Compound  Case  Method  Remark  Shortest Ni_ads–Cu_surf bond distance [Å]
bis(1-dimethylamino-2-propoxo)nickel adsorbed on bare Cu(111)  coverage 0.67 per nm², intact  vdW-DF2  partly dissociated, with a bond stretched by over 18%  2.53